Calculated properties

With r²SCAN, we obtain for AgI3O8 (space group Pnc2) a calculated lowest direct energy gap with spin–orbit effects of 2.46 eV.

With r²SCAN, we obtain for BaSnI₆O₁₈ (space group R3) a calculated lowest direct energy gap with spin–orbit effects of 3.71 eV.

With r²SCAN, we obtain for PtAgKF₆ (space group P3̄1c) a calculated lowest direct energy gap with spin–orbit effects of 2.40 eV.

Calculations on Ga₃Te₃I (space group Pnma) with r2SCAN+rVV10 yield a calculated lowest direct energy gap with spin–orbit effects of 1.47 eV.

Calculations on HfCu₂Te₂Se (space group C2/m) with r²SCAN yield a calculated lowest direct energy gap with spin–orbit effects of 0.37 eV.

With r2SCAN+rVV10, we obtain for PbZrCl6 (space group C2/m) a calculated lowest direct energy gap with spin–orbit effects of 3.14 eV.

With r²SCAN, we obtain for Sr₃Te₂O₉ (space group P6₃/mmc) a calculated lowest direct energy gap with spin–orbit effects of 3.22 eV.

With r²SCAN, we obtain for Rb3CaHg2F9 (space group P-3m1) a calculated lowest direct energy gap with spin–orbit effects of 2.57 eV.